{"formula": "a free-standing (001) film of 6 cation layers cut from polar orthorhombic (Pca21) HfO2", "case": "polar axis c, 1×2 cell, with 1 × (OH⁻ added on the positive face and H⁺ added on the negative face) per 52 Å² cell", "xc": "r2SCAN+rVV10", "remark": "not checked against measurements", "polar displacement in the middle of the film as a fraction of the bulk value, along the bulk displacement direction [%]": 60, "mid-film cation–anion polar displacement (in-plane magnitude) [angstrom]": 0.042, "out-of-plane cation displacement relative to the anions at the slab centre (towards the positive face) [angstrom]": 0.173}
{"formula": "Pca2_1 ZrO₂ (101) slab in vacuum (12 cation layers)", "case": "polar axis [001], positive face: F⁻ added, negative face: O → F, 1 each per 37 Å²", "xc": "r2SCAN+rVV10", "remark": "not checked against measurements", "polar displacement in the middle of the film as a fraction of the bulk value, along the bulk displacement direction [%]": 106, "mid-film cation–anion polar displacement (in-plane magnitude) [angstrom]": 0.209, "out-of-plane cation displacement relative to the anions at the slab centre (towards the positive face) [angstrom]": 0.225}